{"compound": "NH2 on NH-precovered Rh(111) (6.0 NH/nm²)", "system": "lateral cell area: 1.01 nm²", "method": "rev-vdW-DF2", "total net Bader charge summed over the adsorbate atoms [e]": -0.27, "change in work function due to adsorption [eV]": -0.32, "top harmonic vibrational frequency of the adsorbed species [cm^-1]": 3436}
{"compound": "tBuCOOH adsorbed on Ru(0001), with a quarter layer of O in hcp hollows (2×2)", "system": "coverage 0.99 per nm², intact", "method": "r²SCAN+rVV10", "q_ads (Bader, net) [e]": 0.04, "adsorbate-induced work function change [eV]": -0.94}
{"compound": "tBuNH2 adsorbed on bare Mo(110)", "system": "associative (non-dissociative) adsorption at 0.89 nm⁻²", "method": "r²SCAN+rVV10", "q_ads (Bader, net) [e]": 0.01, "adsorbate-induced work function change [eV]": -1.18}
{"compound": "Ir(CO)2* on Ir(211)", "method": "rev-vdW-DF2", "total net Bader charge summed over the adsorbate atoms [e]": -0.12, "change in work function due to adsorption of one adsorbate per 1.09 nm² [eV]": 0.43, "top harmonic vibrational frequency of the adsorbed species [cm^-1]": 1994}
{"compound": "HfCp2Me2 adsorbed on amorphous SiO2 with 4.1 OH per nm²", "system": "associative (non-dissociative) adsorption at 0.69 nm⁻²", "method": "r²SCAN+rVV10", "remark": "one small patch, and a learned potential made the glass; the surface is metastable, as it has a lower form", "q_ads (Bader, net) [e]": 0.06, "shift in the local vacuum level above the surface upon adsorption [eV]": -0.06}
{"compound": "HBr on Si(111) terminated by one CH3 group per surface Si atom", "system": "associative (non-dissociative) adsorption at 0.87 nm⁻²", "method": "r²SCAN+rVV10", "q_ads (Bader, net) [e]": -0.01, "shift in the local vacuum level above the surface upon adsorption [eV]": 0.28}
{"compound": "MeCHO adsorbed on W(110), with half a layer of O in threefold hollows (2×1)", "system": "coverage 0.88 per nm², intact", "method": "r²SCAN+rVV10", "q_ads (Bader, net) [e]": -0.85, "adsorbate-induced work function change [eV]": -0.19}